Crystal & Case & Theory & Remark & Thermochemical onset at 0 K [eV] \\
\hline
the gas-phase dissociative electron attachment e⁻ + SiH(NCO) → SiH⁻ + NCO & - & PBE0-D3(BJ)//ωB97X-D3(BJ) & not checked against measurements & 3.31 \\
gas-phase dissociative ionization e⁻ + Ru(CO)(PMe3) → Ru(CO) + PMe3⁺ + 2 e⁻ & - & B2GP-PLYP-D3(BJ)//ωB97X-D3(BJ) & not checked against measurements; a ground state's spin is unsure & 9.94 \\
dissociative electron ionisation of an isolated Co(CO)2(NO)(NH3) molecule into Co(CO)2(NH3)⁺, neutral NO and 2 outgoing electrons & - & PBE0-D3(BJ)//ωB97X-D3(BJ) & not checked against measurements & 7.83 \\
dissociative electron ionisation of an isolated Nb(OH)4 molecule into Nb(OH)3⁺, neutral OH and 2 outgoing electrons & - & r²SCAN-D4//ωB97X-D3(BJ) & not checked against measurements & 10.73 \\
gas-phase ion-pair formation e⁻ + SnEt2Cl → SnEtCl⁻ + C2H5⁺ + e⁻ & - & B2GP-PLYP-D3(BJ)//ωB97X-D3(BJ) & not checked against measurements & 8.07 \\
dissociation of an isolated COS molecule into CS and O⁻ upon capture of a free electron & - & PBE0-D3(BJ)//ωB97X-D3(BJ) & not checked against measurements & 5.84 \\
the gas-phase dissociative ionization e⁻ + MnI(CO)2 → Mn(CO)2⁺ + I + 2 e⁻ & - & PBE0-D3(BJ)//ωB97X-D3(BJ) & not checked against measurements & 9.60 \\
the gas-phase ion-pair formation e⁻ + Si(iBu)Cl2 → SiCl2⁻ + iBu⁺ (rearranged) + e⁻ & - & PBE0-D3(BJ)//ωB97X-D3(BJ) & not checked against measurements & 7.21 \\
gas-phase dissociative electron attachment e⁻ + GeH2MeCl → GeHMeCl + H⁻ & - & B2GP-PLYP-D3(BJ)//ωB97X-D3(BJ) & not checked against measurements & 2.95 \\
electron-impact ion-pair formation from gas-phase HfCl2Br giving HfCl2⁺ and Br⁻ & - & B2GP-PLYP-D3(BJ)//ωB97X-D3(BJ) & not checked against measurements & 8.79 \\
dissociative electron attachment to gas-phase ZnHCl yielding ZnCl⁻ + H & - & B2GP-PLYP-D3(BJ)//ωB97X-D3(BJ) & not checked against measurements & 1.18 \\
gas-phase dissociative ionization e⁻ + AsHPh → AsPh⁺ + H + 2 e⁻ & - & CCSD(T)//ωB97X-D3(BJ) & not checked against measurements & 10.67 \\
dissociation of an isolated CoCl(OH) molecule into Co(OH) and Cl⁻ upon capture of a free electron & - & CCSD(T)//ωB97X-D3(BJ) & not checked against measurements & 1.06 \\
the gas-phase dissociative ionization e⁻ + Hf(NMe2)2(NEtMe) → Hf(NMe2)2 + NEtMe⁺ (rearranged) + 2 e⁻ & - & ωB97M-V//ωB97X-D3(BJ) & not checked against measurements & 8.80 \\
dissociative electron ionisation of an isolated SiH2(OH)2 molecule into SiH(OH)2⁺, atomic hydrogen and 2 outgoing electrons & - & CCSD(T)//ωB97X-D3(BJ) & not checked against measurements & 10.87 \\
gas-phase dissociative electron attachment e⁻ + GeMeI3 → GeMeI2 + I⁻ & - & CCSD(T)//ωB97X-D3(BJ) & not checked against measurements & -0.36 \\
gas-phase dissociative ionization e⁻ + YCl3(OMe2) → YCl3 + Me2O⁺ + 2 e⁻ & - & ωB97M-V//ωB97X-D3(BJ) & not checked against measurements & 11.16 \\
dissociative electron ionisation of an isolated MoCl3Br molecule into MoCl2Br⁺, atomic chlorine and 2 outgoing electrons & - & B2GP-PLYP-D3(BJ)//ωB97X-D3(BJ) & not checked against measurements & 12.24 \\
gas-phase dissociative electron attachment e⁻ + CF3CHFCF3 → i-C3F7 + H⁻ & parent molecule: 1,1,1,2,3,3,3-heptafluoropropane & ωB97M-V//ωB97X-D3(BJ) & not checked against measurements & 3.56 \\
gas-phase dissociative ionization e⁻ + AlCl(NMe2) → Al(NMe2) + Cl⁺ + 2 e⁻ & - & CCSD(T)//ωB97X-D3(BJ) & not checked against measurements & 16.19 \\
gas-phase dissociative electron attachment e⁻ + GeMe(OH) → Ge(OH) + CH3⁻ & - & CCSD(T)//ωB97X-D3(BJ) & not checked against measurements & 2.74 \\
the gas-phase dissociative electron attachment e⁻ + CF3OCH3 → CH3OCF2⁻ (rearranged) + F & parent molecule: methyl trifluoromethyl ether & CCSD(T)//ωB97X-D3(BJ) & not checked against measurements & 1.55 \\
dissociative electron ionisation of an isolated TiF(NH3) molecule giving neutral Ti(NH3), F⁺ and 2 outgoing electrons & - & r²SCAN-D4//ωB97X-D3(BJ) & not checked against measurements; a ground state's spin is unsure & 24.14 \\
gas-phase ion-pair formation e⁻ + Al(iBu)Cl2 → AlCl2⁻ + iBu⁺ (rearranged) + e⁻ & - & ωB97M-V//ωB97X-D3(BJ) & not checked against measurements & 7.44 \\